ZrPt2SSe5 (P3m1) by r2SCAN+D3(BJ) -> DOS within ~0.2 eV of E_F 0.100 states/eV per atom
Cu3In (I4/mmm) by DFT-PBEsol -> ΔE_f 0.02 eV/atom